crystal; case; method; remark; result
oxidative addition (OA) saddle point of the gas-phase reaction Pt(CH3)2(CO)2 + H2O → PtH(CH3)2(OH)(CO)2; reaction path with 2S+1 = 1; ωB97X-D3(BJ); -; "r_O–H (breaking bond) 1.52 Å; Mayer bond order of the scissile oxygen–hydrogen bond 0.31; length of the forming Pt–O bond 2.16 Å; Mayer bond order between the bond-forming Pt and O atoms 0.50; length of the forming Pt–H bond 1.63 Å; Mayer bond order between the bond-forming Pt and H atoms 0.56"
β-gallia; F-Ti pair (FO–TiGa), charge +1, spin 1/2, on the O site with 3 Ga at a mean 1.91 Å and the Ga site with 6 O at a mean 2.00 Å, about C1 symmetry, nucleus: Ga with 4 O at 1.82 to 1.87 Å, 3.39 Å from the atom with the most spin; DFT-HSE06; the isotropic part lacks core polarization; "⁶⁹Ga isotropic hyperfine coupling 20.7 MHz; axial hyperfine coupling constant b of ⁶⁹Ga (with A∥ = a + 2b) 0.93 MHz"
bare GaAs(110) surface; "C atom (bonded to 3 H and Pt; C-Pt 2.03 Å) of intact adsorbed Pt(MeCp)Me3, adsorbed at an areal density of 0.74/nm²"; r2SCAN+rVV10; partly dissociated, with a bond stretched by over 18%; "carbon–hydrogen bond length 1.09 Å; height above the topmost non-hydrogen atom of the adsorbate-free surface 2.9 Å"
interstitial N in the W(100) subsurface; 1.2 N atoms/nm², lowest-energy site 2.15–4.3 Å below the surface; rev-vdW-DF2; this method missed its lab check on pure metals; "reaction energy ΔE for NH3(g) → absorbed N + 3/2 H2(g) (ΔE < 0 exothermic) 1.69 eV; relative energy (on-surface nitrogen taken as zero) 3.06 eV"